formula & symmetry & expt. & theory & r2SCAN+SOC band gap [eV] \\
\hline
Tl2HfF6 & P-3m1, #164 & - & r2SCAN with spin-orbit coupling & 5.21 \\
Rb3Bi2Br9 & P1 & Rb3Bi2Br9 (orthorhombic, Pnma): band gap = 2.62 eV & r2SCAN with spin-orbit coupling & 2.59 \\
Li5CdGeBi & R3m, #160 & - & r2SCAN with spin-orbit coupling & 0.00 \\
IrTeBr & P-3m1, #164 & - & r2SCAN with spin-orbit coupling & 1.02 \\
LiScTe2 & R-3m, #166 & - & r2SCAN with spin-orbit coupling & 0.50 \\
BaPbAu4S4 & C2, #5 & - & r2SCAN with spin-orbit coupling & 1.44 \\
SrLu2Te4 & C2/m, #12 & - & r2SCAN with spin-orbit coupling & 1.01 \\
Hg2CdZnTe4 & I-42m, #121 & - & r2SCAN with spin-orbit coupling & 0.19 \\